DFT results

| compound | space group | case | functional | remark | specific surface energy [J/m2] |
|---|---|---|---|---|---|
| AuNiSn2(100) surface | Pmmn, No. 59 | 7.7-Å-thick slab | r2SCAN | - | 0.73 |
| Mg3Y3Zn2Al | P-62m | (10-10) surface, 19.7 Å film | HSE06 | doubtful: it includes the strain energy of another functional's geometry | 1.31 |
| Ba2O4V(001) surface | I4/mmm, No. 139 | 13.3-Å-thick slab | MS0 | doubtful: it includes the strain energy of another functional's geometry | 0.32 |
| FePt2Zr5(100) surface | Pbam, No. 55 | 3.6-Å-thick slab | HSE06 | doubtful: it includes the strain energy of another functional's geometry | 1.53 |
| C2HfN2Ti3(110) surface | P4mm, No. 99 | 6.5-Å-thick slab | HSE06 | doubtful: it includes the strain energy of another functional's geometry | 1.42 |
| TeTi3(111) surface | Pm-3m, No. 221 | 7.1-Å-thick slab | r2SCAN | - | 1.36 |
| Mg4ZnSe5 | I-4m2 | (100) surface, 4.1 Å film | HSE06 | - | 0.38 |
| Mg2Rh3Si(010) surface | Cmmm, No. 65 | 19.0-Å-thick slab | r2SCAN | - | 1.91 |
| CuIn2Sn2(110) surface | C2/c, No. 15 | 11.2-Å-thick slab | r2SCAN | doubtful: it includes the strain energy of another functional's geometry | 0.45 |
| BaCu2In(10-10) surface | P6_3/mmc, No. 194 | 7.8-Å-thick slab | r2SCAN | - | 0.90 |
| scheelite calcium wolframate(101) surface | - | 9.5-Å-thick slab | PBEsol | - | 0.62 |
| YScAsTe | R3m | (11-20) surface, 10.0 Å film | LDA | doubtful: it includes the strain energy of another functional's geometry | 1.18 |